| Crystal | Space group | Case | Method | Remark | Result | experiment |
|---|---|---|---|---|---|---|
| LaBi₂FeO₆ | R3, no. 146 | V_Bi⁰ (3-fold site), 30-atom host supercell | PBEsol | - | average outward relaxation of the first-neighbor shell around the defect 0.300 angstrom; max. displacement of host atoms 0.527 angstrom | - |
| GeSiC2 | R3m | (11-20) surface, 6.3 Å film, hydrogen-capped | HSE06@PBE | - | calculated minimum direct band gap 3.498 eV | - |
| AlBNSb | R3m, no. 160 | Zn_Al, 1 of 7 replaced | PBE | - | N(E) within ~0.4 eV of EF 0.123 states/eV per atom | - |
| Mg₂GeSiO₆ | R3, no. 146 | Cu_Mg (site 2 of 2), 1 of 8 replaced | LDA | - | lattice parameter a 4.820 angstrom; cell length c 13.50 angstrom; average distance from the impurity site to the 6 nearest atoms 2.089 angstrom; volume change per atom 0.068 % | - |
| InGaSSe | P3m1, no. 156 | - | PBE+D3 | - | me* 0.13 m₀ | - |
| HfVO₄ | Pmn2₁, no. 31 | - | PBEsol+U | - | maximum site-projected spin moment 1.076 Bohr magnetons | - |
| K₂Au₂GeSe₄ | Fddd, no. 70 | (001) slab, 11.8 Å slab | MACE-MPA-0+D3(BJ) (machine-learned potential) | - | γ_surf 0.33 J m-2 | - |
| Ga₂AlAs₂Sb | Cm, no. 8 | As_Al⁰ (site 1 of 2), 36-atom host supercell | PBE | doubtful | total spin magnetic moment of the cell 0.200 Bohr magnetons; maximum site-projected spin moment 0.020 Bohr magnetons | - |
| ZnCd₂F₂Br₄ | I4/mmm, no. 139 | - | PBEsol | - | static relative permittivity 15.9 | - |
| WGeSi | Cmcm | (001) surface, 4.6 Å film | PBE | - | γ_surf 1.78 J m-2 | - |
| MoW3S8 | R3m | sheet, 2 layers | PBE+D3(BJ) | doubtful | electron affinity (EA) 3.96 eV | - |
| zinc-blende ZnS | - | - | r2SCAN | - | formation enthalpy -0.98 eV/atom | formation enthalpy -202.9 kJ/mol (sphalerite, 298 K) |
| gallium(III) telluride (Ga₂Te₃) | Cc, no. 9 | (010) slab, 14.2 Å slab | HSE06@PBE | - | electron affinity (EA) 4.19 eV | - |
| nickel cobalt sulfide (NiCo₂S₄) | I4₁/amd, no. 141 | Coᵢ⁰, 28-atom host supercell | LDA | - | N(E) within ~0.4 eV of EF 0.467 states/eV per atom | - |
| Al3AsP2O12 | C2 | - | revPBE+D3(BJ) | - | calculated E_gap 4.53 eV | - |
| CuRh₂N₂Cl₂ | R3m, no. 160 | - | PBE | - | N(E) within ~0.4 eV of EF 0.430 states/eV per atom | - |